Computed values

Formula  Symmetry  Case  Method  Result
ordered Si$_{0.5}$Sn$_{0.5}$  P3m1  biaxial ε$_∥$ = -1.2%, (10$\bar{1}$0) plane  PBEsol  c 10.41 angstrom; ρ 4.608 g/cm3; mean NN distance 2.539 angstrom; distance from silicon to the closest atom in its first coordination shell 2.491 angstrom; maximum distance from Si to its first-shell neighbors 2.591 angstrom; out-of-plane strain ε$_⊥$ for the (10$\bar{1}$0) orientation 1.101 %
Ga$_3$PSb$_2$  I$\bar{4}$m2  -  PET-OMat-S (machine-learned potential)  κ$_l$,avg (300 K) 14.16 W/m-K; lattice thermal conductivity perpendicular to the c axis at 300 K 15.46 W/m-K; directionally averaged lattice thermal conductivity at 300 K without isotope scattering 14.42 W/m-K
Ca$_3$Ta$_2$O$_8$  R$\bar{3}$m  -  HSE06  calculated bandgap 5.72 eV
ZnHg$_5$Se$_4$Te$_2$  P3m1  -  PET-OMAD-S (machine-learned potential)  ΔH$_f$ -0.21 eV/atom
Sr$_2$AgSb  R$\bar{3}$m  -  PBEsol  isotropic shear modulus μ (Hill approximation) 25.17 GPa; modulus of elasticity (Hill average) 61.94 GPa; ν (Hill average) 0.231; v$_L$ (polycrystal) 3.570 km s⁻¹; transverse elastic wave velocity in the polycrystal 2.112 km s⁻¹; Debye temperature from elastic constants 224.7 K
NaAlPH  P63mc  at 2.5 GPa  r2SCAN+D3(BJ)  one-third of the trace of the high-frequency dielectric tensor 5.358; long-wavelength index of refraction (isotropic average) 2.315; n$_e$ − n$_o$ -0.353
ScAuAg  I4mm  ε_[110] = -2%, uniaxial  r²SCAN  strain averaged over the two transverse directions 0.445 %
ordered Rh$_5$Zn$_{0.5}$Cd$_{0.5}$  I4/mmm  -  r²SCAN  ρ 11.83 g/cm3; mean NN distance 2.672 angstrom; lattice parameter a 3.842 angstrom; c 22.95 angstrom; mean bond length at the Zn site for 12-fold coordination 2.759 angstrom; mean bond length at the Cd site for 12-fold coordination 2.759 angstrom